[ωB97M-V/C-PCM//B3LYP-D4] the aqueous cleavage of the Si-O bond of Si(OH)3-OH by HF, 2 further explicit waters, etchant at 1 mol/L, associative path (remark: this method missed its lab check; in ωB97M-V/SMD it lies below a neighboring minimum, so is no barrier from that side): Gibbs energy of the second transition state relative to the separated reactants (2 H transfers, 25 °C) = 61.8 kJ/mol